Q: What does HSE06 give for CdSe (Fm-3m, #225) ((110) biaxial strain, ε = -2.4%) (remark: doubtful)?
A: The calculated smallest direct gap is 1.704 eV.
When unstrained CdSe (hexagonal, P63mc) is measured, the band gap is 1.8 eV.

Task: estimate the HSE06 result for ordered Si0.5Ge0.5 (P3m1, #156) (pressurized to 3 GPa).
Answer: calculated smallest direct gap 1.450 eV